r2SCAN+rVV10 run on Ruddlesden-Popper Sr₅Ti₄O₁₃ with 4 Sr replaced by Ba per 2 formula units, lowest arrangement found, stress-free, space group Fmm2, the ideal Ruddlesden-Popper cell's axes a ≤ b (remark: not checked against measurements; functionals disagree on how polar it is; the cell is polar, so this may be a frozen ferroelectric's response; includes local shifts around the defects) finished: ionic polarization from formal charges = 8.3 μC/cm²
r2SCAN+rVV10 run on (111)-stacked superlattice of perovskite-structured SrZrO₃ and BaZrO₃, 3 and 1 cation planes in turn, stress-free, space group P21, pseudocubic axes a ≤ b ≤ c (remark: not checked against measurements; the cell is polar, so this may be a frozen ferroelectric's response) finished: ionic polarization from formal charges = 1.3 μC/cm²
r2SCAN+rVV10 run on anatase (TiO₂)_16 containing 1 substitutional S at O positions, stress-free, space group P1, the ideal anatase cell's axes a ≤ b (remark: not checked against measurements; functionals give different space groups; the cell is polar, so this may be a frozen ferroelectric's response; includes local shifts around the defects) finished: ionic polarization from formal charges = 7.8 μC/cm²
GGA-PBEsol run on anatase TiO2 with 1 Be for Ti and 2 Sb for Ti in 16 formula units, lowest arrangement found, stress-free, space group P1, the ideal anatase cell's axes a ≤ b (remark: not checked against measurements; the cell is polar, so this may be a frozen ferroelectric's response; includes local shifts around the defects) finished: ionic polarization from formal charges = 7.8 μC/cm²
GGA-PBEsol run on (Na, Ta) co-substituted perovskite BaTiO₃ (1 Na on Ba sites and 1 Ta on Ti sites per 8 formula units), one quasi-random cell, stress-free, space group Cm, pseudocubic axes a ≤ b ≤ c (remark: not checked against measurements; the cell is polar, so this may be a frozen ferroelectric's response; includes local shifts around the defects) finished: ionic polarization from formal charges = 20.9 μC/cm²
r2SCAN+rVV10 run on perovskite SrZrO₃ with 1 La and 1 K for Sr per 8 formula units, lowest arrangement found, stress-free, space group Pm, pseudocubic axes a ≤ b ≤ c (remark: not checked against measurements; the cell is polar, so this may be a frozen ferroelectric's response; includes local shifts around the defects) finished: ionic polarization from formal charges = 4.4 μC/cm²
GGA-PBEsol run on Ti-site co-substituted BaTiO₃ perovskite (1 In + 1 Nb, 8-f.u. cell), lowest arrangement found, stress-free, space group Cm, pseudocubic axes a ≤ b ≤ c (remark: not checked against measurements; the cell is polar, so this may be a frozen ferroelectric's response; includes local shifts around the defects) finished: ionic polarization from formal charges = 20.6 μC/cm²
DFT-LDA run on BaZrO₃ perovskite with 1 Ca on Zr sites and 1 oxygen vacancy per 8 f.u., lowest arrangement found, stress-free, space group Pm, pseudocubic axes a ≤ b ≤ c (remark: not checked against measurements; the cell is polar, so this may be a frozen ferroelectric's response; includes local shifts around the defects) finished: ionic polarization from formal charges = 2.1 μC/cm²
r2SCAN+rVV10 run on rutile TiO2 with 2 Ga for Ti and 1 W for Ti in 16 formula units, lowest arrangement found, stress-free, space group Fmm2, the ideal rutile cell's axes a ≤ b (remark: not checked against measurements; the cell is polar, so this may be a frozen ferroelectric's response; undoped rutile TiO2 comes out much too soft; includes local shifts around the defects) finished: ionic polarization from formal charges = 2.8 μC/cm²
GGA-PBEsol run on B/Ta co-substituted anatase TiO₂ with 1 B and 1 Ta on the Ti sublattice per 16 f.u., lowest arrangement found, stress-free, space group P1, the ideal anatase cell's axes a ≤ b (remark: not checked against measurements; the cell is polar, so this may be a frozen ferroelectric's response; includes local shifts around the defects) finished: ionic polarization from formal charges = 11.0 μC/cm²
r2SCAN+rVV10 run on (Bi, Sc) co-substituted perovskite BaTiO₃ (4 Bi on Ba sites and 4 Sc on Ti sites per 8 formula units), one quasi-random cell, stress-free, space group Cc, pseudocubic axes a ≤ b ≤ c (remark: not checked against measurements; the cell is polar, so this may be a frozen ferroelectric's response; includes local shifts around the defects) finished: ionic polarization from formal charges = 52.0 μC/cm²
GGA-PBEsol run on (Na, Nb) co-substituted perovskite BaTiO₃ (4 Na on Ba sites and 4 Nb on Ti sites per 8 formula units), one quasi-random cell, stress-free, space group Cc, pseudocubic axes a ≤ b ≤ c (remark: not checked against measurements; the cell is polar, so this may be a frozen ferroelectric's response; includes local shifts around the defects) finished: ionic polarization from formal charges = 23.3 μC/cm²